{"formula": "the reaction (CH3)3CNH* → (CH3)3CN* + H* on Mo(110)", "xc": "harmonic transition-state theory on RPBE//rev-vdW-DF2", "decadic logarithm of the forward rate coefficient in s⁻¹ at 200 °C": 11.2, "decadic logarithm of the forward rate coefficient in s⁻¹ at 300 °C": 11.6, "decadic logarithm of the forward rate coefficient in s⁻¹ at 400 °C": 11.9, "log₁₀(k_−1/s⁻¹), reverse step, per site with θ = 1 for each reacting adsorbate, T = 300 °C": 1.1}
{"formula": "the reaction cyclo[C(C(CH2)(CH3))CHCHC(CH3)(O)CHCH]* → cyclo[C(C(CH)(CH3))CHCHC(CH3)(O)CHCH]* + H* on Ru(10-11)", "xc": "harmonic transition-state theory on r2SCAN+rVV10//rev-vdW-DF2", "remark": "the same calculation in rev-vdW-DF2 missed its lab check on barriers", "decadic logarithm of the forward rate coefficient in s⁻¹ at 200 °C": 7.8, "decadic logarithm of the forward rate coefficient in s⁻¹ at 300 °C": 8.7, "decadic logarithm of the forward rate coefficient in s⁻¹ at 400 °C": 9.3, "log₁₀(k_−1/s⁻¹), reverse step, per site with θ = 1 for each reacting adsorbate, T = 300 °C": 5.0}
{"formula": "the reaction CHNH2* → CNH2* + H* on Al-terminated θ-CuAl2(001)", "xc": "harmonic transition-state theory on rev-vdW-DF2", "remark": "this method missed its lab check on barriers", "decadic logarithm of the forward rate coefficient in s⁻¹ at 200 °C": -2.7, "decadic logarithm of the forward rate coefficient in s⁻¹ at 300 °C": 0.3, "decadic logarithm of the forward rate coefficient in s⁻¹ at 400 °C": 2.4, "log₁₀(k_−1/s⁻¹), reverse step, per site with θ = 1 for each reacting adsorbate, T = 300 °C": 10.0}
{"formula": "AlFI_ads → AlI_ads + F_ads on aluminum-terminated Al₃Ti(110)", "xc": "harmonic transition-state theory on rev-vdW-DF2", "remark": "this method missed its lab check on barriers", "decadic logarithm of the forward rate coefficient in s⁻¹ at 200 °C": 7.0, "decadic logarithm of the forward rate coefficient in s⁻¹ at 300 °C": 8.0, "decadic logarithm of the forward rate coefficient in s⁻¹ at 400 °C": 8.8, "log₁₀(k_−1/s⁻¹), reverse step, per site with θ = 1 for each reacting adsorbate, T = 300 °C": 11.9}
{"formula": "reaction Ir(Cp)* → Ir* + (Cp)* on Al/Ir-terminated IrAl(110)", "xc": "harmonic transition-state theory on rev-vdW-DF2", "remark": "this method missed its lab check on barriers; DFT didn't follow the whole path", "decadic logarithm of the forward rate coefficient in s⁻¹ at 200 °C": -3.8, "decadic logarithm of the forward rate coefficient in s⁻¹ at 300 °C": -1.0, "decadic logarithm of the forward rate coefficient in s⁻¹ at 400 °C": 0.9, "log₁₀(k_−1/s⁻¹), reverse step, per site with θ = 1 for each reacting adsorbate, T = 300 °C": 8.7}
{"formula": "elementary step SiH₂N(C(CH₃)(NCH₃))(CH₃)* → SiH₂* + Me-amd* on NiSi(111) with mixed Ni/Si termination", "case": "Me-amd: N,N'-dimethylacetamidinate", "xc": "harmonic transition-state theory on RPBE//rev-vdW-DF2", "decadic logarithm of the forward rate coefficient in s⁻¹ at 200 °C": 7.8, "decadic logarithm of the forward rate coefficient in s⁻¹ at 300 °C": 8.9, "decadic logarithm of the forward rate coefficient in s⁻¹ at 400 °C": 9.7, "log₁₀(k_−1/s⁻¹), reverse step, per site with θ = 1 for each reacting adsorbate, T = 300 °C": 2.9}
{"formula": "Nb(CH₃)₃Cl₂_ads → Nb(CH₃)₃Cl_ads + Cl_ads on silicon-terminated NbSi₂(101̄2)", "xc": "harmonic transition-state theory on optB88-vdW//rev-vdW-DF2", "remark": "the same calculation in rev-vdW-DF2 missed its lab check on barriers; the barrier may be too low, as DFT didn't follow the whole path", "decadic logarithm of the forward rate coefficient in s⁻¹ at 200 °C": 10.9, "decadic logarithm of the forward rate coefficient in s⁻¹ at 300 °C": 11.3, "decadic logarithm of the forward rate coefficient in s⁻¹ at 400 °C": 11.6, "log₁₀(k_−1/s⁻¹), reverse step, per site with θ = 1 for each reacting adsorbate, T = 300 °C": 5.9, "common logarithm of the reaction probability per molecule striking the surface from the gas at 300 °C": 0.0}
{"formula": "CH₂C(C)O* → CH₂CO* + C* on Rh(111)", "xc": "harmonic transition-state theory on r2SCAN+rVV10//rev-vdW-DF2", "remark": "the same calculation in rev-vdW-DF2 missed its lab check on barriers; the slab's lower magnetic state isn't used", "decadic logarithm of the forward rate coefficient in s⁻¹ at 200 °C": 7.3, "decadic logarithm of the forward rate coefficient in s⁻¹ at 300 °C": 8.5, "decadic logarithm of the forward rate coefficient in s⁻¹ at 400 °C": 9.3, "log₁₀(k_−1/s⁻¹), reverse step, per site with θ = 1 for each reacting adsorbate, T = 300 °C": 4.3}